Compound	Symmetry	System	Functional	Remark	Result
cobalt phosphoselenide (CoPSe)	P213, no. 198	(001) facet, 5.5 Å slab	r²SCAN	-	theoretical band gap 0.00 eV
MoPdPt6	P4/mmm, no. 123	point defect Pd_Mo (q = 0), pure-element reservoirs, 32-atom supercell	SevenNet-0 (machine-learned potential)	-	formation enthalpy 1.24 eV
N3YZr2	P-3m1, no. 164	-	r²SCAN	-	E_form -1.97 eV/atom
HfTiSe2Te2	Cm	sheet, 1 layer	r²SCAN+D3(BJ)	-	work function Φ 5.06 eV
Pb2SeSn2Te3	R-3m, no. 166	(10-10) facet, 6.4 Å slab	r²SCAN	-	theoretical direct band gap 0.341 eV
Bi4CuNi2	P21/m, no. 11	-	optPBE-vdW	-	density of states within about 0.4 eV of the Fermi energy 0.404 states/eV per atom
NaLiTa2S4	P-3m1	(11-20) surface, 8.3 Å film	HSE06	-	CBM depth below vacuum 3.32 eV
HgSeSn	P3m1, no. 156	(11-20) facet, 8.3 Å slab	HSE06	-	theoretical direct band gap 1.727 eV
F4MgMn	C2/c, no. 15	-	r²SCAN	-	E_form -3.33 eV/atom
delta-titanium(II) hydride	Fm-3m, no. 225	(111) facet, 15.2 Å slab	r²SCAN	doubtful: the average over energy may be far from the value at the Fermi level itself, and can even change the other way	density of states within about 0.2 eV of the Fermi energy 0.607 states/eV per atom
AlAs2B3PSb	Cm, no. 8	-	HSE06	doubtful: it includes the strain energy of another functional's geometry	mixing enthalpy with respect to Pm AlB3PAs3 and Pm AlB3PSb3 -8.613 meV per atom
Ta5W	Cmmm, no. 65	(010) facet, 13.8 Å slab	vdW-DF	-	work function Φ 4.28 eV
FeSi2	Cmce	Mn substituting for Fe (site 1 of 2), 1 in 8	MACE-MPA-0 (machine-learned potential)	-	ΔE_sub 0.37 eV
Hg2S4SeZn3	I-4m2, no. 119	point defect Zn_Hg (q = 0), calculated in a cell of 30 atoms	SOGGA11	-	theoretical largest gap near EF 1.625 eV; theoretical occupied-unoccupied gap 1.625 eV
Ni2P2U	I4/mmm, no. 139	-	HSE06	-	density of states within about 0.2 eV of the Fermi energy 0.338 states/eV per atom; spin polarization around the Fermi energy 21.84 %; max. atomic spin moment ms 2.037 μB
2H-tungsten(IV) telluride	-	point defect As_Te, site fraction 1/16	PET-OMat-S (machine-learned potential)	doubtful: it includes the strain energy of another functional's geometry	ΔE_sub 0.52 eV